DFT results

[RPBE against the same mixture relaxed again] tetragonal ordered MnHg0.5Cd0.5 (space group I4/mmm, tetragonal), compare: mixture: energy above the competing-phase mixture (RPBE) = 256 meV per atom